Computed values

1. tetragonal CaIn2La4N2Sr [I4/mmm, tetragonal], uniaxially strained by +2.4% along [110]: PBEsol strain energy per atom 4.830 meV/atom, uniaxial stress (tension positive) 2.485 GPa
2. tetragonal CaH6Mg2 [P4/mmm, tetragonal], under biaxial strain of +2.4% in the (110) plane, other dimensions fixed: PET-MAD-S 1.6 (machine-learned potential) strain energy per atom 4.880 meV/atom, ⟨σ∥⟩ (tension positive) 2.635 GPa
3. rhombohedral AsClSr2 [R-3m, rhombohedral], biaxially strained by +1% in the (0001) plane: SevenNet-l3i5 (machine-learned potential) strain energy per atom 1.001 meV/atom, ⟨σ∥⟩ (tension positive) 0.503 GPa
4. InGaS2Se [Cmc21], -0.75% uniaxial strain along [010]: r2SCAN+D3(BJ) strain energy per atom 0.145 meV/atom, uniaxial stress (tension positive) -0.264 GPa
5. SrCa2LaNi [P4/mmm], -2.25% biaxial strain in the (100) plane: SevenNet-l3i5 (machine-learned potential) strain energy per atom 6.786 meV/atom, ⟨σ∥⟩ (tension positive) -1.364 GPa
6. Sn3SSe5 [R3], +3.6% shear strain between [1-100] and [11-20]: r2SCAN+D3(BJ) strain energy per atom 4.379 meV/atom, shear component of the stress tensor 1.512 GPa
7. cubic OTe3Zn4 [P-43m, cubic], biaxially strained by +3% in the (001) plane: r2SCAN+SOC strain energy per atom 9.044 meV/atom, ⟨σ∥⟩ (tension positive) 2.031 GPa
8. orthorhombic GeSi5 [Imm2, orthorhombic], uniaxially strained by -0.75% along [010]: Tersoff (force field) strain energy per atom 0.509 meV/atom, uniaxial stress (tension positive) -1.056 GPa
9. hexagonal BaNiO3 (barium nickel trioxide) [P6_3mc, hexagonal], +3% [11-20] uniaxial strain, lateral dimensions fixed: optB88-vdW (remark: doubtful) strain energy per atom 6.152 meV/atom, uniaxial stress (tension positive) 4.801 GPa
10. rhombohedral O6PbSc2Ti [R3, rhombohedral], biaxially strained by +3.6% in the (0001) plane: MACE-MPA-0 (machine-learned potential) strain energy per atom 28.20 meV/atom, ⟨σ∥⟩ (tension positive) 9.497 GPa
11. orthorhombic Hf2N2S [Immm, orthorhombic], uniaxially strained by -2.4% along [010]: r2SCAN strain energy per atom 7.570 meV/atom, uniaxial stress (tension positive) -6.002 GPa
12. cubic O8Sr6Zr [Fm-3m, cubic], uniaxially strained by +4.5% along [111]: vdW-DF3-opt2 strain energy per atom 14.93 meV/atom, uniaxial stress (tension positive) 6.357 GPa
13. cubic AlCu2Ti [Fm-3m, cubic], biaxially strained by +1.6% in the (001) plane: EAM (force field) strain energy per atom -0.639 meV/atom, ⟨σ∥⟩ (tension positive) -0.285 GPa
14. half-Heusler RuSbTa, uniaxially strained by +1.2% along [001]: LDA strain energy per atom 1.530 meV/atom, uniaxial stress (tension positive) 2.332 GPa
15. delafossite copper indium oxide, uniaxially strained by +0.75% along [11-20]: PBEsol strain energy per atom 0.307 meV/atom, uniaxial stress (tension positive) 0.960 GPa
16. tetragonal Br5Cs2HfI [I4mm, tetragonal], uniaxially strained by +2% along [110]: PET-OMat-S (machine-learned potential) strain energy per atom 0.420 meV/atom, uniaxial stress (tension positive) 0.165 GPa